According to rev-vdW-DF2, Ru(10-10) with one top-layer Ru atom replaced by Sc has a Sc height above the topmost atoms of the clean surface of 0.47 angstrom, an off-centre displacement of the scandium atom of 0.47 angstrom, a shortest d(Sc–Ru) of 2.78 angstrom, a net charge on scandium (Bader partitioning) of 1.36 e and a maximum relaxation distance of any host atom of 0.08 angstrom.
According to rev-vdW-DF2, Sc in place of one Rh atom 2.2 Å below the Rh(111) surface has a Sc height above the topmost atoms of the clean surface of -2.08 angstrom, an off-centre displacement of the scandium atom of 0.08 angstrom, a shortest d(Sc–Rh) of 2.66 angstrom, a net charge on scandium (Bader partitioning) of 1.44 e and a maximum relaxation distance of any host atom of 0.07 angstrom.